amorphous InGaZnO4, O atom (bonded to 1 In and 2 Ga; 3.57 Å from the defect) at an O vacancy (charge +2; the missing O was bonded to 1 In, 1 Ga and 1 Zn; nearest metals Ga at 2.3 Å, In at 2.5 Å, Zn at 2.7 Å, Ga at 2.7 Å and Ga at 3.2 Å) | DFT-r2SCAN (remark: not checked against measurements; a learned potential made the glass; without the cell's charged background, about 0.2 eV higher per unit of positive charge; with the core hole its sign may differ) | initial-state O 1s binding-energy shift (relative to its element's mean in the defect-free film) 0.45 eV | initial-state O 1s binding-energy shift (relative to the same atom without the defect) 0.20 eV
amorphous oxide with a metal composition of In:Ga:Zn = 2:1:1, O atom (bonded to 2 In and 1 Ga; to 2 In and 2 Ga without the defect; 3.87 Å from the defect) at interstitial H (charge +1; as a hydroxyl; nearest metals Zn at 2.4 Å, Ga at 2.5 Å, In at 2.6 Å, In at 2.7 Å and In at 2.7 Å) | DFT-r2SCAN (remark: not checked against measurements; a learned potential made the glass; without the cell's charged background, about 0.2 eV higher per unit of positive charge; with the core hole its sign may differ) | initial-state O 1s binding-energy shift (relative to its element's mean in the defect-free film) -0.17 eV | initial-state O 1s binding-energy shift (relative to the same atom without the defect) -0.06 eV